Crystal & Symmetry & Theory & Mean Bader charge (Ni) [e] & Mean Bader charge (Pd) [e] & Mean Bader charge (P) [e] \\
\hline
NiPdP & P-62m & r2SCAN & 0.24 & 0.05 & -0.28 \\